Calculated properties

At the r²SCAN level, PtAg4Cu3 in Pmmm shows a formation energy of 0.07 eV atom⁻¹.
At the LDA level, Al$_3$Ga$_2$InSb$_6$ in R3 (remark: doubtful: it includes the strain energy of another functional's geometry) shows a formation energy of -0.12 eV atom⁻¹.
According to HSE, ZnMgTe$_2$ in Pmn2$_1$ has a formation energy of -0.81 eV atom⁻¹.
According to SevenNet-0 (machine-learned potential), TiZr$_3$Te$_8$ in R-3m (remark: doubtful: it includes the strain energy of another functional's geometry) has a formation energy of -0.86 eV atom⁻¹.
At the HSE level, In$_3$YLa$_2$Se$_4$S$_2$ in P-1 shows a formation energy of -1.53 eV atom⁻¹.
At the r2SCAN+SOC level, AlZnCuPd in F-43m shows a formation energy of -0.46 eV atom⁻¹.
At the GGA-PBEsol level, Ga$_2$CrMn$_3$ in Amm2 shows a formation energy of -0.15 eV atom⁻¹.
At the HSE level, GaZr$_4$Si in P4/mcc (remark: doubtful: it includes the strain energy of another functional's geometry) shows a formation energy of -0.70 eV atom⁻¹.
According to r²SCAN, orthorhombic CrYO$_3$ (remark: not the ground state) has a formation energy of -3.24 eV atom⁻¹.
At the AM05 level, WNb$_2$Ge$_6$ in C222 (remark: doubtful: it includes the strain energy of another functional's geometry) shows a formation energy of -0.30 eV atom⁻¹.
At the r²SCAN level, VTa$_2$Na$_9$Te$_{12}$ in P3m1 shows a formation energy of -0.76 eV atom⁻¹.
At the PET-OMat-S (machine-learned potential) level, AlNiPdHf in P-6m2 shows a formation energy of -0.72 eV atom⁻¹.